DFT results

formula	symmetry	functional	remark	result
MnCN2	P63/mmc	r2SCAN meta-GGA	not the ground state	second-order elastic constant C33 341.9 GPa; second-order elastic constant C44 10.68 GPa; maximum atom-resolved spin moment 4.413 μ_B; Poisson's ratio (Voigt–Reuss–Hill average) 0.372
tetragonal AlAg3Pd4	I4/mmm, tetragonal	DFT (PBEsol)	-	second-order elastic constant C33 182.2 GPa; second-order elastic constant C44 86.58 GPa; Poisson's ratio (Voigt–Reuss–Hill average) 0.367; polycrystalline longitudinal elastic wave velocity vl 4.575 km/s; shear sound speed (polycrystalline) 2.096 km/s; Debye temperature ΘD from the average sound velocity 284.2 K